First-principles data

Formula & Case & Method & Remark & Ga(attacked)–O(leaving) distance [Å] & Ga–Cl distance (attacked atom to the molecule's Cl) [Å] & d(Cl_molecule–H_transferred) [Å] & r(leaving O···transferred H) [Å] \\
\hline
amorphous InGaZnO4 & reaction Ga-O + HCl → Ga-Cl + H-O of one molecule with one Ga-O bond, at one 1.92 Å bond picked as typical, with the attacked Ga bonded to 5 O, and the leaving O to 1 Ga, 2 Zn and 1 In at angles of 102°, 105° and 109° to the bond, in the product & r2SCAN+rVV10 & a learned potential made the glass; other bonds change too; the molecule falls apart with no barrier; the attacked bond doesn't fully break & 2.06 & 2.24 & 2.33 & 0.99 \\